Calculated properties

Calculations on AuSn2(001) surface (C2/c, monoclinic) (film thickness 10.7 Å) with DFT (r2SCAN) yield a vacuum work function of 4.3 eV.

Calculations on Mg3Y2Cu(10-10) surface (P6_3/mmc, hexagonal) (film thickness 10.2 Å) with DFT (r2SCAN) yield a vacuum work function of 3.3 eV.

Calculations on Pd2InAl(110) surface (P4/mmm, tetragonal) (film thickness 8.6 Å) with r2SCAN+SOC yield a vacuum work function of 4.7 eV.

Calculations on SrPd2ZnAl(100) surface (I-4m2, tetragonal) (film thickness 8.3 Å) with rev-vdW-DF2 yield a vacuum work function of 3.9 eV.

Calculations on Pd7Au5(100) surface (C2/m, monoclinic) (film thickness 6.4 Å) with GAM yield a vacuum work function of 5.0 eV.

With hybrid DFT (HSE06), we obtain for a (10-10) surface slab of Ca3MnGa3Ge2 (slab thickness of about 12 Å, surface indexed in the ordered cell) a vacuum work function of 3.0 eV.

With vdW-DF-cx, we obtain for B2PSb(11-20) surface (R3m, rhombohedral) (film thickness 5.2 Å) a vacuum work function of 5.3 eV.

With DFT (LDA), we obtain for ZrBi(001) surface (P4/nmm, tetragonal) (film thickness 12.5 Å) a vacuum work function of 4.6 eV.